Calculated properties

DFT-r2SCAN gives Al3BN2P2 (space group P-4m2) (+0.8% uniaxial strain along [001]) an elastic strain energy of 0.358 meV/atom and a uniaxial stress (+ tensile, − compressive) of 1.268 GPa.